Calculated properties

We ran r²SCAN on AuRhTi6 [No. 200] and found that its Ti 3d partial density of states at the Fermi level per eV per Ti atom is 0.86, its Rh 4d partial density of states at the Fermi level per eV per Rh atom is 0.27 and its Au 5d partial density of states at the Fermi level per eV per Au atom is 0.087. We ran r2SCAN+rVV10 on ordered WTe0.5Se1.5 [No. 187] and found that its Vzz(Te) is -14.4 ×10²¹ V/m² and its tellurium electric field gradient (EFG) asymmetry parameter is 0.00. We ran r²SCAN on Bi3IrO7 [No. 63] and found that its average Bader charge of Bi is 2.01 e, its average Bader charge of Ir is 1.94 e and its average Bader charge of O is -1.14 e. When AgFe2GaTe4 [I-42m] is calculated with r2SCAN+rVV10, the second-order elastic constant C11 is 60.6 GPa, the second-order elastic constant C12 is 45.7 GPa, the second-order elastic constant C13 is 42.2 GPa, the second-order elastic constant C33 is 63.4 GPa, the second-order elastic constant C44 is 22.3 GPa and the second-order elastic constant C66 is 21.8 GPa. When Ag4Ge2MnS7 [No. 9] is calculated with r²SCAN, the heat of formation is -0.42 eV atom⁻¹. When Bi2CeK3Te6 [No. 12] is calculated with r2SCAN+rVV10 shifted to the HSE06 gap, the computed absorption onset relative to the band gap is 1.17 eV, the direct-transition absorption onset at α = 10 × 10⁴ cm⁻¹ is 3.88 eV, the absorption coefficient at 589 nm from direct transitions is 0.00 per μm and the ideal solar cell efficiency η (thickness L = 0.5 μm, direct absorption) is 1.3 %. When Zn7O2(AsO6)(AsO4) [Imma] is calculated with r²SCAN, the energy separation between the two highest valence bands is 0.17 eV. We ran r²SCAN on Au2La3Ni2 [No. 12] and found that its second-order elastic constant C46 is -2.2 GPa. We ran r²SCAN on IrO6RhYb2 [No. 12] and found that its intraband plasma frequency is 0.62 eV, its root-mean-square Fermi velocity is 0.44 ×10⁵ m/s, its ρ0λ product is 72.2 ×10⁻¹⁶ Ω m², its minimum plasma energy ħω_p is 0.36 eV, its ωp,max is 0.78 eV and its product of resistivity and electron mean free path along the most favourable axis is 46.3 ×10⁻¹⁶ Ω m². When InPdTi4 [No. 123] is calculated with r²SCAN, the wavelength of the reflectance dip is 420 nm and the reflectance at the local minimum of the reflection spectrum is 46 %. When C26H24N2NiO2S4 [No. 2] is calculated with r2SCAN+rVV10, the second-order elastic constant C44 is 3.6 GPa, the second-order elastic constant C55 is 12.4 GPa, the second-order elastic constant C66 is 4.7 GPa, the second-order elastic constant C14 is 0.8 GPa, the second-order elastic constant C15 is -3.2 GPa and the second-order elastic constant C16 is 1.9 GPa. When NiRhS4 [P21/c] is calculated with r²SCAN, the Ni 3d electron count per atom (filled states) is 8.6, the centre of gravity of the occupied Ni 3d states with respect to the Fermi energy is -2.95 eV, the Rh 4d electron count per atom (filled states) is 8.0, the centre of gravity of the occupied Rh 4d states with respect to the Fermi energy is -3.80 eV, the S 3p electron count per atom (filled states) is 4.2 and the centre of gravity of the occupied S 3p states with respect to the Fermi energy is -5.67 eV. We ran r²SCAN on Al2MnMo [No. 99] and found that its ε1 at 633 nm is 22 and its imaginary part of the dielectric function at 633 nm is 30. We ran r²SCAN on Ag2AlGa6 [No. 146] and found that its hyperbolic spectral bandwidth Δ(ħω) is 0.00 eV and its mean imaginary part of the interband dielectric function from 800 to 2500 nm is 93. We ran r2SCAN+U on Ba3Fe2O9W [No. 164] and found that its conduction-band effective mass parallel to the ab plane is 3.2 m₀ and its electron effective mass along [001] is 7.1 m₀. We ran r²SCAN on Li2NaPaS4 [No. 10] and found that its b-axis electron effective mass is 4.8 m₀ and its conduction-band effective mass along the [101] axis is 6.5 m₀. We ran r2SCAN+rVV10 on K3S6U2Zr [No. 12] and found that its DOS at the Fermi level (SOC included) is 0.39 per eV per atom. When Na3AcO3 [Pm-3m] is calculated with r²SCAN, the electron effective mass m* is 0.41 m₀. When NiPd3S4 [No. 84] is calculated with r²SCAN, the energy above the convex hull is 0.0 meV atom⁻¹, the crystal binding energy relative to isolated atoms is 4.08 eV atom⁻¹ and the crystal density is 6.28 g/cc. We ran r²SCAN on Hf2Nb2Rh [No. 139] (remark: metallic, and in good metals electrons carry most of the heat) and found that its K/μ is 2.84, its longitudinal speed of sound is 4.51 km s⁻¹, its transverse elastic wave velocity vt is 2.21 km s⁻¹, its mean sound speed is 2.48 km s⁻¹, its Debye temperature TD is 280 K and its minimum lattice thermal conductivity κ_min is 0.72 W/m-K. When Pd4Y3Zn7 [No. 12] is calculated with r²SCAN, the electronic DOS at the Fermi energy is 0.45 per eV per atom. We ran r²SCAN on In2MgPt3 [No. 10] and found that its mean Bader atomic volume of magnesium is 5.3 Å^3, its mean Bader atomic volume of platinum is 22.4 Å^3 and its mean Bader atomic volume of indium is 14.8 Å^3. When CSbY2 [No. 166] is calculated with r²SCAN, the Sb NQCC (absolute value) is 434 MHz and the frequency of the uppermost Sb NQR line is 130 MHz. When BiIn3Mg4 [No. 51] is calculated with r²SCAN, the ratio of absorption cross-section to particle volume for a small sphere suspended in water at wavelengths of 400 to 700 nm is 7.8 μm²/μm³ and the ratio of absorption cross-section to particle volume for a small sphere suspended in water at wavelengths of 700 to 1350 nm is 1.7 μm²/μm³.